DFT results

* Mo(110) (clean surface), surface Mo atom (bonded to 10 Mo, and to O and C of the adsorbate; 0.1 Å above the adsorbate-free surface's top heavy atom) beside the adsorbed product of the step OMe* → O* + CH3* (earlier: OMe is adsorbed alone), coverage 0.89 × 10¹⁴ cm⁻²: r2SCAN on r2SCAN+rVV10 geometries (remark: the product may have lower forms) Bader charge of Mo (ground state) 0.53 e, Bader charge of Mo (with the core hole, counting its charge) 0.08 e
* amorphous Ir45Ta55 with one added Mo atom, largest-void insertion with ionic relaxation, mean of the per-site values: r2SCAN (remark: a learned potential made the glass) Bader charge of Mo (at the easiest hop's saddle) 0.08 e, Bader volume of Mo (at the easiest hop's saddle) 16.1 Å³, magnetic moment of Mo (at the easiest hop's saddle) 0.0 μB, distance from Mo to its nearest atom (at the easiest hop's saddle) 2.52 Å
* amorphous La2O3 with one added Mo atom, total cell charge +2, mean over cells of the lowest-energy site: r2SCAN (remark: a learned potential made the glass; charge or spin leaves the guest in some cells) Bader charge of Mo 1.34 e, net spin moment 2.7 μB
* 2H-MoS2 [P63/mmc], F on S's site next to O on S's site, 2H polytype, at the measured lattice, charge +1, atom: Mo with 1 O at 2.04 Å, 1 F at 2.22 Å and 4 S at 2.38 Å, 2.0 Å from the defect: r2SCAN Bader charge of Mo (ground state) 1.46 e, change in the Bader charge of Mo (from the perfect crystal) 0.20 e
* free-standing h-BN monolayer with one B vacancy, the 3 atoms bordering it swapped for O, plus one Mo adatom, as adsorbed: r2SCAN+rVV10 Bader charge of Mo 0.08 e, Hirshfeld moment of Mo 5.66 μB, net spin moment 6 μB, shortest Mo-O distance 2.96 Å
* Mo on Ta's site in amorphous Ta50C25N25, mean over sites: r2SCAN (remark: a learned potential made the glass) Bader charge of Mo 0.92 e, Bader volume of Mo 14.3 Å³, magnetic moment of Mo 0.0 μB, distance from Mo to its nearest atom 2.08 Å
* an extra Mo atom in amorphous Ni50Zr50, relaxed from the largest voids, mean over sites: r2SCAN (remark: a learned potential made the glass) Bader charge of Mo (at rest) -0.64 e, Bader volume of Mo (at rest) 20.3 Å³, magnetic moment of Mo (at rest) 0.0 μB, distance from Mo to its nearest atom (at rest) 2.46 Å
* amorphous InGaZnO4 with a surface OH density of 6.9 nm⁻², Mo atom (in ClMoO2; bonded to 2 O and Cl, and to 2 O of the surface) of the adsorbed product of the step O-H* + MoO2Cl2 → O-MoO2Cl* + HCl, coverage 0.86 × 10¹⁴ cm⁻²: r2SCAN on r2SCAN+rVV10 geometries (remark: one small patch, and a learned potential made the glass; the surface is metastable, as it has a lower form; the product may have lower forms; less sure, as electrons probably drifted into a level that the hole pulls down) Bader charge of Mo (with the core hole, counting its charge) 2.29 e, adsorbate's gain of Bader electrons with the core hole (which overstates the charge transfer) 0.63
* Rh(111) (clean surface), Mo atom (in ClMoO2; bonded to 2 O and Cl, and to Rh of the surface) of the adsorbed product of the step MoO2Cl2 → MoO2Cl* + Cl*, coverage 1.01 × 10¹⁴ cm⁻²: r2SCAN on r2SCAN+rVV10 geometries (remark: the product may have lower forms) Bader charge of Mo (ground state) 1.99 e, Bader charge of Mo (with the core hole, counting its charge) 1.54 e, adsorbate's gain of Bader electrons with the core hole (which overstates the charge transfer) 1.16
* Mo dissolved interstitially in a-SiCN:H with 39% H, total cell charge +2, mean over cells of the lowest-energy site: r2SCAN (remark: the glass is a bond-switching model) Bader charge of Mo 1.30 e, net spin moment 1.5 μB
* dimerized Ge(100) (2×1) fully covered by OH/H pairs, one per dimer, with the OH groups in line along one side of the row, Mo atom (in ClMoO2; bonded to 2 O and Cl, and to 2 O of the surface) of the adsorbed product of the step O-H* + MoO2Cl2 → O-MoO2Cl* + HCl, coverage 0.78 × 10¹⁴ cm⁻²: r2SCAN on r2SCAN+rVV10 geometries (remark: the product may have lower forms; less sure, as electrons probably drifted into a level that the hole pulls down) Bader charge of Mo (with the core hole, counting its charge) 2.26 e, adsorbate's gain of Bader electrons with the core hole (which overstates the charge transfer) 0.62
* amorphous AlN with one added Mo atom, total cell charge 0, mean over cells of the lowest-energy site: r2SCAN (remark: a learned potential made the glass) Bader charge of Mo 0.26 e, net spin moment 2.7 μB
* an extra Mo atom in amorphous Si4O5N2, charge +2, mean over cells' lowest sites: r2SCAN (remark: a learned potential made the glass) Bader charge of Mo 1.38 e, net spin moment 4 μB
* α-cristobalite SiO2(101) with 4.9 single silanols per nm², Mo atom (in Cl2HMoOS; bonded to O, 2 Cl and S, and to O of the surface) of the adsorbed product of the step O-MoOCl3* + H2S → O-MoOCl2(SH)* + HCl (earlier: MoOCl4 binds at O-H and loses Cl as HCl), coverage 0.61 per nm²: r2SCAN on r2SCAN+rVV10 geometries (remark: the product may have lower forms; less sure, as electrons probably drifted into a level that the hole pulls down) Bader charge of Mo (with the core hole, counting its charge) 2.05 e, adsorbate's gain of Bader electrons with the core hole (which overstates the charge transfer) 0.36
* bare Cu(111), Mo atom (in Cl3MoO; bonded to O and 3 Cl, and to 3 Cu of the surface) of reacted MoOCl4 (split into Cl3MoO (on Cu) and Cl (on Cu)), coverage 1.14 per nm²: r2SCAN on r2SCAN+rVV10 geometries (remark: other products may be lower) Bader charge of Mo (ground state) 1.73 e, Bader charge of Mo (with the core hole, counting its charge) 1.33 e, adsorbate's gain of Bader electrons with the core hole (which overstates the charge transfer) 1.14
* extra Mo atom in amorphous SiO2 with one OH group per six Si, total cell charge +3, mean over cells of the lowest-energy site: r2SCAN (remark: the glass is a bond-switching model) Bader charge of Mo 2.01 e, net spin moment 3 μB